VCrCoSi (space group F-43m) was studied in DFT-r2SCAN, where its reflectivity (450 nm) equals 68 %, its reflectivity (550 nm) equals 52 %, its reflectivity (633 nm) equals 51 % and its reflectivity (650 nm) equals 52 %.
Within r²SCAN+U+rVV10, hexagonal TiH2Br3 (space group P6_3/mmc) is found to have an average QTAIM charge of Ti of 1.78 e, an average QTAIM charge of H of 0.00 e and an average QTAIM charge of Br of -0.59 e.